Computed values

Within one-shot HSE06 on r2SCAN+rVV10 orbitals and geometries, a free-standing (001) film of 6 cation layers cut from monoclinic (P21/c) ZrO2 (2×1 cell, bare, doped with 2 Ga for Zr and 1 O vacancy per 54 Å² cell, dopants in the second cation layer) (remark: the same calculation in r2SCAN+rVV10 missed its lab check; the doped film is only metastable; the doped film is only metastable with the dopants in the middle) is found to have a segregation energy from the film's middle (negative if favorable) of -0.360 eV per Ga.
a free-standing Hf$_{0.5}$Zr$_{0.5}$O$_2$ slab (parent phase: monoclinic P21/c, orientation: (-111), cation layers: 6) (Hf and Zr in alternate planes, bare, 2 Ga on Hf sites and 1 O vacancy per 44 Å² cell, dopants in the second cation layer) was studied in r2SCAN on r2SCAN+rVV10 geometries (remark: the same calculation in r2SCAN+rVV10 missed its lab check; includes a move of the O vacancy to the surface), where its segregation energy from the film's middle (negative if favorable) equals -0.254 eV per Ga.